DFT results

N_3≡Si configuration, Si substituting for the dangling-bond Ga, near the interface of Si₃N₄ on the polar GaN faces, 0.6 Å into the GaN from its (0001) gallium-face interface with Si₃N₄ (interface 1) | DFT (r2SCAN) (remark: one site in one model; not checked against measurements) | passivation reaction energy (negative if exothermic) exchanging atoms with Si and α-Ga (Fermi level at mid-gap of GaN): -0.20 eV